First-principles data

Within LC-ωPBE-D3(BJ)/SMD//B3LYP-D4, the aqueous-phase water attack that cleaves the Si-C bond of a low-k carbon-doped oxide model (the Si(OH)3-CH3 cluster) (no added explicit waters, c(etchant) = 1 mol dm⁻³, adduct-free direct pathway) (remark: this method missed its lab check; the change with temperature is unreliable) is found to have a log10 of the Eyring rate per bond in s⁻¹ (80 °C, in pure water) of -19.2 and a log10 of the Eyring rate per bond in s⁻¹ (160 °C, in pure water) of -14.2.
Within DFT-PBEsol, polar orthorhombic (Pca21) ZrO2 with Zn on 3.12% of the cation sites and compensating vacancies on 1.56% of the O sites ((001) epitaxial film, +2% biaxial strain, alloy modeled by one Zr31ZnO63 SQS) (remark: not checked against measurements) is found to have a mean static permittivity (at fixed strain) of 28.9, a static permittivity normal to the film (at fixed strain) of 30.3, a mean optical permittivity of 5.45, a static permittivity along the long axis a (at fixed strain) of 23.5, a static permittivity along b (at fixed strain) of 32.8 and a static permittivity along the polar axis c (at fixed strain) of 30.3.
A cobalt interstitial defect in zinc blende Si0.5Ge0.5 (an ordered alloy, charge +1, spin 1, about Td symmetry, nucleus: Si with 4 Ge at 2.40 to 2.44 Å and 1 Co at 2.45 Å, 2.45 Å from the atom with the most spin, mean of 4 alike) was studied in DD-PBE0 on HSE06 geometries, where its net spin on the atom (in its Voronoi cell) equals 0.033 electrons.
An O atom (bonded to 3 Ga; 3.57 Å from the defect) at an O vacancy with one H 2.5 Å away (charge -1; as H on metal; the missing O was bonded to 3 Ga; the metals nearest to the vacant site are Ga at 1.1 Å, Ga at 1.6 Å, Ga at 2.5 Å, Ga at 3.1 Å and Ga at 3.4 Å) in amorphous Ga2O3 was studied in LAK on r²SCAN geometries (remark: such values missed their lab check; a learned potential made the glass; metals trap two of the electrons), where its quadrupole coupling C_Q of ¹⁷O equals 5.73 MHz.
K on Al's site in wurtzite AlN in P63mc (charge +1, spin 3/2, about C3v symmetry, nucleus: K with 5 N at 2.33 to 2.92 Å, part of the defect, 2.33 Å from the atom with the most spin) was studied in DFT-HSE06 (remark: a state with opposed spins is lower; the ground state is unsure), where its quadrupole coupling eQVzz/h of ³⁹K equals -6.63 MHz, its field-gradient asymmetry η equals 0.00, its net spin on the atom (in its Voronoi cell) equals 0.133 electrons, its net s spin on the atom (in its PAW sphere) equals 0.008 electrons, its net p spin on the atom (in its PAW sphere) equals 0.053 electrons and its net d spin on the atom (in its PAW sphere) equals 0.034 electrons.
Within r²SCAN+rVV10 with HSE06 band edges, a substitutional barium impurity at the aluminum site in ordered AlSb0.75As0.25 in P-43m, cubic (chemically ordered alloy) (remark: spin-orbit coupling matters here, and is left out; this method missed its lab check) is found to have a transition level above valence band (0/-1) of 0.67 eV and a transition level below conduction band (0/-1) of 0.76 eV.
A scandium vacancy defect adjacent to a hydrogen interstitial defect in cubic scandium oxide (charge -2, C1 symmetry, local vibrational mode: the 2nd highest of 3, a bend or wag of H across its bond to O) was studied in DFT-r2SCAN, where its share of the mode's kinetic energy (on the defect's H) equals 0.94, its share of the mode's kinetic energy (on an O 0.98 Å from the defect's H) equals 0.03 and its angle of the motion from a ⟨110⟩ direction (for the defect's H) equals 4 degrees.
Sn(CH3)(NH2)3 + NH3 → Sn(NH2)4 + CH4 (gas-phase protonolysis) was studied in ωB97X-D3(BJ), where its activation entropy at 298 K and 1 bar (from separated reactants, singlet path) equals -166.8 J/(mol K) and its zero-point contribution to the activation enthalpy (from separated reactants, singlet path) equals -3.4 kJ/mol.
A free-standing (100) slab, 0.89 nm thick, of tantalum carbide (TaC) in Fm-3m, cubic (number of atomic layers: 4, T: 300 K, transport axis: [001]) was studied in PBEsol on rescaled r²SCAN geometries (remark: not checked against measurements), where its ballistic conductance per width equals 10.5 G₀/nm, its ballistic conductance per cross-sectional area equals 0.916 ×10¹⁵ S/m², its ratio to the bulk's ballistic conductance per area equals 0.963 and its ratio to the bulk's conductivity (at the same constant relaxation time) equals 0.817.
The band of the rock of CH3 bonded to C (mixed with the C-C stretch of CH3 bonded to C; 2 modes per cell) at the reacting site before the step O-Ru(EtCp)* + N2H4 → O-Ru(NHNH2)* + EtCpH (earlier: Ru(EtCp)(dmpd) binds at O-H and loses dmpd as Hdmpd; dmpd = 2,4-dimethylpentadienyl) on (101)-oriented alpha-cristobalite SiO2 with 4.9 Q3 Si-OH surface sites per nm² (1.6 nm² per periodic cell) was studied in rev-vdW-DF2 (remark: not checked against measurements), where its infrared intensity (per cell, field normal to the surface) equals 2.6 km/mol.
gaseous Ir(SiH3)(CO) (name: carbonyl(silyl)iridium) was studied in binary-encounter-Bethe (BEB) theory on G0W0 levels//ωB97X-D3(BJ) (remark: not checked against measurements), where its total electron-impact ionization cross section at 10 eV equals 0.599 Å², its total electron-impact ionization cross section at 12 eV equals 1.75 Å², its total electron-impact ionization cross section at 15 eV equals 3.93 Å², its total electron-impact ionization cross section at 20 eV equals 7.39 Å², its total electron-impact ionization cross section at 30 eV equals 11.9 Å² and its total electron-impact ionization cross section at 50 eV equals 15.0 Å².
Within HSE06 on r²SCAN geometries, the 96 O atoms in amorphous In-Ga-Zn oxide (In:Ga:Zn = 5:1:3) (defect-free, quenched sample 5) (remark: such values missed their lab check; a learned potential made the glass) is found to have a mean size of the quadrupole coupling C_Q of ¹⁷O (over all) of 3.14 MHz, a mean size of the quadrupole coupling C_Q of ¹⁷O (over the 29 bonded to 3 metals) of 4.63 MHz and a mean size of the quadrupole coupling C_Q of ¹⁷O (over the 66 bonded to 4 metals) of 2.51 MHz.
Within PBEsol ΔSCF on r²SCAN+rVV10 geometries, an F atom (bonded to C, and to Hf of the surface) of intact adsorbed CH3F on amorphous HfO2 with 6.7 OH groups/nm² (adsorbed at a surface density of 0.84 × 10¹⁴ per cm²) (remark: its lab check passed, but had no case like this; one small patch, and a learned potential made the glass) is found to have a core-level F 1s binding energy (from the vacuum level of the adsorbate-free surface, calibrated to one measured line) of 692.21 eV.
One Kr atom in amorphous fluorinated silicon oxide (SiOF) with 7 at.% fluorine (simulation cell Si36F8O68) (at one cell's bottleneck, in a ring of 10 Si and 10 O atoms, centred 1.65 Å from the nearest atom of the undisturbed glass, closest contact Kr to F 2.71 Å) was studied in transition-state theory on r²SCAN+rVV10 (remark: not checked against measurements; the glass is a bond-switching model; uncertain by an order of magnitude or more; a real film may be far more permeable), where its log10 of the permeability in mol/(m s Pa) (that cell's, dilute gas, 200 °C) equals -28.8, its log10 of the permeability in mol/(m s Pa) (that cell's, dilute gas, 400 °C) equals -24.5 and its log10 of the permeability in mol/(m s Pa) (that cell's, dilute gas, 900 °C) equals -20.1.
gaseous InCl2(OCH2CF3) (name: dichloro(2,2,2-trifluoroethoxo)indium) was studied in binary-encounter-Bethe (BEB) theory on G0W0 levels//ωB97X-D3(BJ) (remark: not checked against measurements), where its total electron-impact ionization cross section at 100 eV equals 18.8 Å², its total electron-impact ionization cross section at 200 eV equals 16.0 Å², its total electron-impact ionization cross section at 500 eV equals 10.1 Å² and its total electron-impact ionization cross section at 1000 eV equals 6.29 Å².
Within DFT-r2SCAN, a near-interface V_Si at SiO2/relaxed Si0.5Ge0.5(001) (0.8 Å into the Si0.5Ge0.5 from interface 2, at a site bonded to 1 Ge + 2 O + 1 Si, Fermi level at the VBM of Si0.5Ge0.5, against Si) (remark: one site in one model; includes a wider rearrangement of the stack; not checked against measurements) is found to have a formation energy (charge +2) of 3.38 eV and a formation energy (charge +1) of 2.98 eV.